Calculated properties

Task: estimate the rev-vdW-DF2 result for cyclo-C(CH2CH3)(O)CHCCHCHCH adsorbed on Ru(0001).
Answer: minimum bond length from adsorbed-species oxygen to surface ruthenium 1.98 Å, minimum bond length from adsorbed-species carbon to surface ruthenium 2.12 Å, length of the longest C-C bond within the adsorbed species 1.55 Å and d(C–O) in the adsorbate 1.43 Å